Task: estimate the DFT-r2SCAN result for hexagonal close-packed Ru(10-10) with randomly deposited, annealed H at an areal density of 7.6 atoms/nm² (mean of 2 samples, cut with its top layer 0.78 Å above the next, 92 Å² surface cell) (remark: the samples are probably one ordered structure).
Answer: mean Ru-H bond length between added atoms and the substrate 1.87 Å